{"compound": "gaseous Y(SiH3)3⁺", "system": "doublet, rearranged, cation of: tris(silyl)yttrium", "method": "ωB97X-D3(BJ)", "distance between the closest pair of yttrium and silicon atoms [Å]": 2.792}